Calculations on CHF3 adsorbed on bare Mo(110) (coverage 0.89 per nm², intact) with r²SCAN+rVV10 yield a shortest bond length between an F atom of the adsorbate and an Mo atom of the surface of 2.67 angstrom, a largest-magnitude change in C-F bond length on adsorption (signed) of 0.027 angstrom and a largest-magnitude change in C-H bond length on adsorption (signed) of 0.001 angstrom.